First-principles data

formula & case & method & remark & apparent barrier referenced to separated reactants [eV] & E$_{b}$,rev referenced to the adsorbed products [eV] \\
\hline
H-covered 2×2 AlN(0001) with adsorbed N adatoms & reaction CH3(g) + H* → CH4(g) (abstraction by a radical) at a surface N adatom, 1.00 nm² cell & HSE06-D3(BJ)//r2SCAN+rVV10 & r2SCAN+rVV10 missed its lab check on barriers; a higher saddle may lie on the way; the barrier may be largely the molecule's release from another site & 0.49 & 0.17 \\